We ran DFT (r2SCAN) on BaAg3Al2 (Cmcm) and found that its compression modulus is 60 GPa.
We ran DFT (r2SCAN) on Sr3Ni4Ge4 (Immm) and found that its compression modulus is 80 GPa.
We ran DFT (r2SCAN) on PrY₇Pd₄₀Sn₈ (I4/mmm) and found that its compression modulus is 134 GPa.
We ran DFT (LDA) on NiPt₃Si₄ (P2₁/m) and found that its compression modulus is 203 GPa.
We ran DFT (r2SCAN) on Ga₂SnS (I-42d) and found that its compression modulus is 53 GPa.
We ran r2SCAN+U on Zn2V4O9 (P-1) and found that its compression modulus is 203 GPa.
We ran DFT (r2SCAN) on ErPt₂Si₂ (P4/nmm) and found that its compression modulus is 171 GPa.
When BaRh₃Si₂ (Imma) is calculated with DFT (r2SCAN), the compression modulus is 147 GPa.